First-principles data

ωB97M-V//ωB97X-D3(BJ) predicts that gaseous Cu(NMe2)2 (name: bis(dimethylamido)copper) has an anion energy change on optimisation from the neutral molecule's geometry of -0.20 eV.